Computed values

At the rev-vdW-DF2 level, O* on Rh(211) with 5.6 pre-adsorbed Cl* per nm² (1.07 nm² cell) shows a closest O(ads)–Rh(surf) contact of 1.94 Å.